MoVSe$_4$ [Pm, no. 6] | PBEsol+DMFT | largest lasting moment of a d shell in the paramagnet 0.365 μB | largest instantaneous moment of a d shell 1.845 μB | mass enhancement of the quasiparticles 1.282
ordered GeS$_{0.2}$Se$_{0.6}$Te$_{0.2}$ [R3m, no. 160], tin on the germanium site (next to 3 S), 1 in every 20 substituted | DFT-HSE06 | substitution energy -0.47 eV
InSb$_3$S$_6$ [Cmc2$_1$, no. 36] | sX-LDA | theoretical smallest direct gap 1.712 eV
Pb$_2$CdSe$_3$ [P-3m1, no. 164] | DFT-r2SCAN | hole mass (harmonic mean over directions) 0.385 m_e